Calculations on AgAsO2 (C2/m) with SevenNet-0 (machine-learned potential) yield a formation energy per atom of -0.73 eV atom⁻¹.
Calculations on eta-Cu2In (P63/mmc) (at 5 GPa) with DFT (r2SCAN) yield a D(E) averaged from about 0.2 eV below to about 0.2 eV above E_F of 0.179 states/eV per atom.